Calculated properties

Within DFT (r2SCAN), the Σ11 (113)[1-10] symmetric tilt grain boundary in CsCl-type RhAl is found to have a shortest Al-Al contact of 2.79 Å, a minimum Al-Rh distance of 2.42 Å and a shortest Rh-Rh contact of 2.59 Å.

purple plague (space group Fm-3m, cubic) (fluorite-type structure, in tension along [100], other stresses relaxed) was studied in DFT (r2SCAN) (remark: past the first instability in r2SCAN), where its d_min(Al–Al) at peak stress (neighbor pairs of the unstrained lattice) equals 2.73 Å, its d_max(Al–Al) at peak stress over the neighbour pairs of the undeformed lattice equals 4.05 Å, its shortest interatomic distance d(Au–Al) at the highest stress for pairs that were neighbours before straining equals 2.8 Å and its longest Au-Al distance at maximum stress among pairs that are neighbours in the undeformed lattice equals 2.80 Å.

Al (space group Fm-3m) (in compression along [111], other stresses relaxed) was studied in DFT (r2SCAN) (remark: past the first instability in r2SCAN), where its d_min(Al–Al) at peak stress (neighbor pairs of the unstrained lattice) equals 2.64 Å and its d_max(Al–Al) at peak stress over the neighbour pairs of the undeformed lattice equals 3.03 Å.

the Σ43 (335)[1-10] symmetric tilt grain boundary in CsCl-type RuAl was studied in DFT (r2SCAN), where its shortest Al-Al contact equals 2.66 Å, its minimum Al-Ru distance equals 2.40 Å and its shortest Ru-Ru contact equals 2.30 Å.

Within rev-vdW-DF2, Pd5Al (space group Pnma, orthorhombic) is found to have a shortest Al-Al interatomic distance of 3.243 Å, a minimum Al-Pd distance of 2.551 Å and a shortest Pd-Pd interatomic distance of 2.696 Å.

Within DFT (r2SCAN), the Σ13 (320)[001] symmetric tilt grain boundary in CsCl-type IrAl is found to have a shortest Al-Al contact of 2.49 Å, a minimum Al-Ir distance of 2.48 Å and a shortest Ir-Ir contact of 2.75 Å.

the Σ3 (11-1)/(-1-15)[1-10] asymmetric tilt grain boundary in L12 Al3Sc was studied in DFT (r2SCAN), where its shortest Al-Al contact equals 2.73 Å, its minimum Al-Sc distance equals 2.77 Å and its shortest Sc-Sc contact equals 3.04 Å.